{"formula": "Sr2ZrTiO6", "sg": "I4/m", "case": "under biaxial strain of -0.75% in the (001) plane", "xc": "PBE", "cell volume per atom [Å³ per atom]": 13.1}
{"formula": "SrCaTi2O6", "sg": "Cmmm", "case": "under biaxial strain of +1% in the (001) plane", "xc": "PBE", "cell volume per atom [Å³ per atom]": 12.1}